DFT results

At the perturbation theory for the Raman spectrum (r2SCAN, on optB86b-vdW's modes) level, monoclinic InCl<sub>3</sub> (C2/m, no. 12) (window: 120 400) shows a differential Raman cross-section per unit volume of the most intense peak between 120 and 400 cm⁻¹ of 445.3 10⁻⁹ per cm and steradian, a total Raman scattering efficiency in the 120–400 cm⁻¹ range (excluding LO modes) of 559.3 10⁻⁹ per cm and steradian and a contribution of the strongest Raman mode between 120 and 400 cm⁻¹ to the total peak area above 50 cm⁻¹ (without longitudinal optical modes) of 74 %.
At the perturbation theory for the Raman spectrum (r2SCAN, on rev-vdW-DF2's modes) level, monoclinic SnClF (P2<sub>1</sub>/m, no. 11) (window: 120 400) shows a differential Raman cross-section per unit volume of the most intense peak between 120 and 400 cm⁻¹ of 1611.0 10⁻⁹ per cm and steradian, a total Raman scattering efficiency in the 120–400 cm⁻¹ range (excluding LO modes) of 1842.1 10⁻⁹ per cm and steradian and a contribution of the strongest Raman mode between 120 and 400 cm⁻¹ to the total peak area above 50 cm⁻¹ (without longitudinal optical modes) of 72 %.